First-principles data

Within LAK on r2SCAN geometries, an In atom (bonded to 6 O; 3.60 Å from the defect) at an O vacancy (charge 0; the missing O was bonded to 1 In, 1 Ga and 2 Zn; nearest metals Ga at 1.6 Å, Zn at 1.9 Å, Zn at 2.5 Å, In at 2.5 Å and Ga at 3.5 Å) in amorphous InGaZnO4 generated with a cooling rate of 3 K/ps (remark: such values missed their lab check, which had only other elements; a learned potential made the glass) is found to have a QCC C_Q for In-115 of -131 MHz.
An In atom (bonded to 5 O; 3.96 Å from the defect) at an O vacancy holding two H (charge +2; as one H on metal and a hydroxyl; the missing O was bonded to 3 Ga; nearest metals Ga at 2.0 Å, Ga at 2.2 Å, Ga at 2.6 Å, Ga at 3.2 Å and Ga at 3.4 Å) in amorphous In-Ga-O with In:Ga = 1:5 was studied in LAK on r2SCAN geometries (remark: such values missed their lab check, which had only other elements; a learned potential made the glass), where its QCC C_Q for In-115 equals -172 MHz.
Within HSE06 on r2SCAN geometries, an In atom (bonded to 5 O at 2.05 to 2.17 Å) in amorphous In-Ga-Zn-O (In:Ga:Zn = 2:1:2) (no defects, quench #3) (remark: such values missed their lab check, which had only other elements; a learned potential made the glass; the sign means little, as η is near 1) is found to have a QCC C_Q for In-115 of -131 MHz.
An In atom (bonded to 5 O; to 6 O without the defect; 2.45 Å from the defect) at interstitial H (charge -1; as a hydroxyl; nearest metals Ga at 2.3 Å, In at 2.4 Å, In at 2.6 Å, Zn at 2.7 Å and In at 2.7 Å) in amorphous In-Ga-Zn-O (In:Ga:Zn = 4:1:1) was studied in LAK on r2SCAN geometries (remark: such values missed their lab check, which had only other elements; a learned potential made the glass; metals trap two of the electrons, and in HSE06 such forms are almost never as stable as charge +1), where its QCC C_Q for In-115 equals 138 MHz.
An In atom (with a share of the trapped electrons; neighbours O at 2.10, 2.25, 2.27 and 2.29 Å; nearest metal Ga at 2.88 Å; 1.88 Å from the defect) at an O vacancy (charge 0; the missing O was bonded to 2 In and 2 Ga; nearest metals In at 1.9 Å, Ga at 2.2 Å, In at 2.3 Å, Ga at 2.4 Å and In at 2.9 Å) in amorphous In-Ga-Zn-O (In:Ga:Zn = 3:2:1) was studied in r2SCAN meta-GGA (remark: such values missed their lab check, which had only other elements; a learned potential made the glass), where its QCC C_Q for In-115 equals -310 MHz and its electric-field-gradient (EFG) asymmetry η equals 0.78.
An In atom (bonded to 5 O; 3.71 Å from the defect) at an O vacancy holding one H (charge +1; as H on metal; the missing O was bonded to 3 In; nearest metals In at 2.0 Å, In at 2.1 Å, In at 2.2 Å, In at 3.7 Å and In at 3.7 Å) in amorphous In-Ga-O with In:Ga = 3:1 was studied in r2SCAN meta-GGA (remark: such values missed their lab check, which had only other elements; a learned potential made the glass), where its QCC C_Q for In-115 equals 146 MHz and its electric-field-gradient (EFG) asymmetry η equals 0.60.
Within LAK on r2SCAN geometries, an In atom (bonded to 5 O; 2.51 Å from the defect) at interstitial H (charge +1; as a hydroxyl; nearest metals In at 2.5 Å, In at 2.5 Å, In at 2.7 Å, In at 2.8 Å and In at 2.9 Å) in amorphous In2O3 (remark: such values missed their lab check, which had only other elements; a learned potential made the glass) is found to have a QCC C_Q for In-115 of 170 MHz.
Within r2SCAN with semicore states, an In atom (bonded to 5 O at 2.02 to 2.15 Å) in amorphous In-Ga-Zn-O (In:Ga:Zn = 2:1:1) (no defects, quench #7) (remark: such values missed their lab check, which had only other elements; a learned potential made the glass) is found to have a QCC C_Q for In-115 of -59 MHz.